Simulation summary

Crystal; System; Method; Remark; Result
model ruthenium native oxide, disordered RuO₂ on Ru(0001), OH density 3.8 per nm²; "reaction hexyne → C6H10* (in which the surface's O-H bond parts; hexyne = 3-hexyne), 1.57 nm² cell"; RPBE//r2SCAN+rVV10; "not checked against measurements; its electronic state is in doubt; one patch of a glass that a learned potential made"; reaction energy to the adsorbed products, relative to the separated reactants -1.85 eV
amorphous HfO2 with 6.7 OH per nm²; "reaction Hf(NMe2)4 → HfC8H24N4(H)* (in which the surface's O-H bond parts, with what it took from the surface in brackets; Hf(NMe2)4 = tetrakis(dimethylamido)hafnium) at a full inhibitor layer of (dimethylamino)dimethyl(3,3,3-trifluoropropyl)silane (bound by SiMe2(C2H4CF3)(NMe2) + H* → SiC5H10F3* + C2H7N; 1.7 per nm²), less one molecule per cell,, 1.19 nm² cell"; rev-vdW-DF2//r2SCAN+rVV10; "not checked against measurements; a product has no bond to the surface, and might desorb; one patch of a glass that a learned potential made"; reaction energy to the adsorbed products, relative to the separated reactants -1.07 eV
a-Si₃N₄ slab terminated by NH₂ (4.3 nm⁻²) and NH (4.3 nm⁻²); "reaction [C8H17O3P]H* + Ru(EtCp)2 → [C8H17O3P]Ru(EtCp)* + EtCpH (Ru(EtCp)2 = bis(ethylcyclopentadienyl)ruthenium) at a full inhibitor layer of octylphosphonic acid (bound by OctPO3H2 + NH2* → PC8H18O3* + NH3; 4.3 per nm²), less one molecule per cell,, 1.16 nm² cell"; r2SCAN+rVV10; "not checked against measurements; its edge-sharing tetrahedra may be unusually reactive; one patch of a glass that a learned potential made; the reference layer relaxed to a lower form; the slab has a lower form"; reaction energy to the adsorbed products, relative to the separated reactants 0.96 eV
clean Pt(111); "H2O adsorbed on a full inhibitor layer of bis(dimethylamino)dimethylsilane (bound by SiMe2(NMe2)2 → SiC6H17N2* + ½ H2; 1.2 per nm²), 1.67 nm² cell, gas at 10 Pa"; transition-state theory on r2SCAN+rVV10; this method missed its lab check on layers' densities and losses; log₁₀ of the equilibrium fractional surface coverage of the undissociated molecule at 250 °C, reactions excluded -4.9
amorphous MoO3 with 4.1 OH per nm² (a model of molybdenum's native oxide); Mo(C6H6)2 adsorbed, 1.46 nm² cell; transition-state theory on optB88-vdW//r2SCAN+rVV10; "not checked against measurements; a structure isn't fully relaxed; one patch of a glass that a learned potential made"; "Ea(molecular desorption, 250 °C) in the Arrhenius rate law 2.30 eV; log10 k_des (k_des in s⁻¹) for desorption of the intact molecule at 150 °C -9.9; log10 k_des (k_des in s⁻¹) for desorption of the intact molecule at 250 °C -4.6; log10 k_des (k_des in s⁻¹) for desorption of the intact molecule at 350 °C -1.1; log10 k_des (k_des in s⁻¹) for desorption of the intact molecule at 450 °C 1.5"
clean (100) surface of TiN; "H2 adsorbed on a full inhibitor layer of HCOOH (bound by HCOOH → CHO2* + ½ H2; 5.6 per nm²), 1.78 nm² cell, gas at 10 Pa"; transition-state theory on optB88-vdW//r2SCAN+rVV10; r2SCAN+rVV10 missed its lab check on layers' densities and losses; log₁₀ of the equilibrium fractional surface coverage of the undissociated molecule at 250 °C, reactions excluded -7.4
NH₂- and H-passivated Si(100)-(2×1) with one of each on every dimer and the NH₂ groups lined up on a single side of the row; "reaction N-H* + HfCl4 → N-HfCl3* + HCl at a full inhibitor layer of butanethiol (bound by BuSH + NH2* → C4H9S* + NH3; 3.4 per nm²), less one molecule per cell,, 1.18 nm² cell"; r2SCAN+rVV10; not checked against measurements; "reaction energy to the adsorbed products, relative to the separated reactants -0.08 eV; reaction energy to the fully separated products, referenced to the separated reactants 0.23 eV"
amorphous Al₂O₃ surface bearing 7.2 OH groups per nm²; "reaction Mo(CO)6 → Mo(CO)5* + CO at a full inhibitor layer of octylphosphonic acid (bound by OctPO3H2 → OctPO3H2*; 4.5 per nm²), less one molecule per cell,, 1.11 nm² cell, gas at 10 Pa"; transition-state theory on optB88-vdW//r2SCAN+rVV10; "not checked against measurements; a higher saddle may lie on the way; an unconfirmed saddle; one patch of a glass that a learned potential made; the reference layer relaxed to a lower form; the slab has a lower form; with estimated vibrations"; log10 of the rate constant from the adsorbed state in s⁻¹ at 250 °C -10.8
hydroxylated wurtzite ZnO(0001), with 5.6 bridging OH per nm²; "reaction MoCl5 → MoCl4* + Cl* at a full inhibitor layer of (dimethylamino)trimethylsilane (bound by SiMe3(NMe2) + H* → SiC3H9* + C2H7N; 2.8 per nm²), 1.44 nm² cell, gas at 10 Pa"; transition-state theory on optB88-vdW//r2SCAN+rVV10; "not checked against measurements; from a constrained structure, not a true saddle; the polar slab has an unscreened field; the top may be a constrained point on the way into the layer; with estimated vibrations"; log10 of the rate constant from the adsorbed state in s⁻¹ at 400 °C 5.0
hydroxylated rutile SnO₂ (110) slab with 4.7 terminal OH/nm² and 4.7 bridging OH/nm²; reaction O-H* + Ru(dmbd)(CO)3 → O-Ru(CO)3(dmbd·H)* (Ru(dmbd)(CO)3 = tricarbonyl(2,3-dimethylbutadiene)ruthenium), 1.29 nm² cell; HSE06-D3(BJ)//r2SCAN+rVV10; "not checked against measurements; other bonds change too; sensitive to the slab's thickness"; reaction energy to the adsorbed products, relative to the separated reactants -0.33 eV
clean W(110); "reaction MoO2(acac)2 → C10H13MoO6* + H* (by C-H scission; MoO2(acac)2 = bis(acetylacetonato)dioxomolybdenum) at a full inhibitor layer of acetylacetone (enol) (bound by Hacac → C5H7O2* + ½ H2; 2.7 per nm²), 1.48 nm² cell, gas at 10 Pa"; transition-state theory on r2SCAN+rVV10; "not checked against measurements; assumes that the H is carried off; with estimated vibrations"; "log10 of the net turnover frequency in s⁻¹ at 150 °C, neglecting competing reactions -10.0; log10 of the net turnover frequency in s⁻¹ at 250 °C, neglecting competing reactions -9.3; log10 of the net turnover frequency in s⁻¹ at 350 °C, neglecting competing reactions -8.7"
GaN(0001), with OH on three in four of the top Ga atoms and H2O on the rest; inhibitor layer of butanethiol (bound by BuSH + OH* → C4H9S* + H2O), 1.05 nm² cell, 1.0 molecules per nm²; r2SCAN+rVV10; "the slab has a lower form; this layer may not form"; "HOMO level of the slab relative to vacuum -6.06 eV; lowest unoccupied eigenvalue of the slab, aligned to the vacuum level -3.39 eV"
Si(100)-(2×1):Cl with one Cl per dimer atom versus amorphous SiO₂ with 4.1 OH nm⁻²; initial uptake of SnCl4 with no inhibitor, precursor at 10 Pa; transition-state theory on optB88-vdW//r2SCAN+rVV10 (no better than guessing on published processes); "r2SCAN+rVV10 missed its lab check on sticking probabilities; first steps on ideal surfaces, not a film's selectivity; one patch of a glass that a learned potential made; the limits are for a further step that takes 1 s or no time; the slab has a lower form; this approach missed its lab check on selectivity; uptake on Cl-terminated Si is rough; uptake on SiO2 may be too low"; "lower bound on log10 of the uptake rate on chlorine-terminated silicon relative to SiO₂ at 250 °C -22.1; lower bound on log10 of the uptake rate on chlorine-terminated silicon relative to SiO₂ at 400 °C -19.9; lower bound on log10 of the uptake rate on chlorine-terminated silicon relative to SiO₂ at 550 °C -18.5; upper limit at 250 °C of log10(uptake rate on Cl-terminated Si / uptake rate on SiO₂) -12.6; upper limit at 400 °C of log10(uptake rate on Cl-terminated Si / uptake rate on SiO₂) -9.6; upper limit at 550 °C of log10(uptake rate on Cl-terminated Si / uptake rate on SiO₂) -7.6"
OH-covered wurtzite CoO(0001) (5.7 bridging OH/nm²) as a model for the native oxide on Co; "reaction [C4H9O3P]H* + MoO2Cl2 → [C4H9O3P]MoOCl2(OH)* at a full inhibitor layer of butylphosphonic acid (bound by BuPO3H2 → PC4H10O3* + H*; 2.8 per nm²), 1.40 nm² cell, gas at 10 Pa"; transition-state theory on r2SCAN+rVV10; "not checked against measurements; with estimated vibrations"; "log10(ν / s⁻¹) of the reaction out of the adsorbed state at 400 °C 13.2; log10 of the rate constant from the adsorbed state in s⁻¹ at 400 °C 12.2"
clean Mo(110); "reaction Si(NCO)4 → Si(NCO)3* + NCO* at a full inhibitor layer of butanethiol (bound by BuSH → C4H9S* + ½ H2; 5.9 per nm²), less one molecule per cell,, 1.54 nm² cell, gas at 10 Pa"; transition-state theory on r2SCAN+rVV10; "not checked against measurements; from a constrained structure, not a true saddle; the inhibitors move aside, over an unknown barrier; the top may be a constrained point on the way into the layer; with estimated vibrations"; "Arrhenius activation energy at 250 °C, relative to the adsorbed state 1.25 eV; log10(ν / s⁻¹) of the reaction out of the adsorbed state at 250 °C 12.1; log10 of the rate constant from the adsorbed state in s⁻¹ at 250 °C 0.0; log10 of the rate constant of the reverse reaction in s⁻¹ at 250 °C -2.6; log10 of the forward rate per site in s⁻¹ at 250 °C, ignoring the reverse reaction -9.9"
clean ruthenium (101̄0) versus OH-terminated amorphous HfO₂ (6.7 OH/nm²); initial uptake of tetrakis(dimethylamido)hafnium with no inhibitor, precursor at 10 Pa; transition-state theory on rev-vdW-DF2//r2SCAN+rVV10 (no better than guessing on published processes); "this method missed its lab check on sticking probabilities; first steps on ideal surfaces, not a film's selectivity; one patch of a glass that a learned potential made; this approach missed its lab check on selectivity; uptake on Ru(10-10) may be too high"; "log10 of the relative uptake rate on Ru(101̄0) versus HfO₂ at 150 °C 0.0; log10 of the relative uptake rate on Ru(101̄0) versus HfO₂ at 250 °C 0.0; log10 of the relative uptake rate on Ru(101̄0) versus HfO₂ at 350 °C 0.2"